- P63/mmc Nb2GaC(0001)/Fd-3m Ge(111): r²SCAN+rVV10 smallest cross-interface atomic separation 2.61 Å, interfacial dipole energy 0.21 eV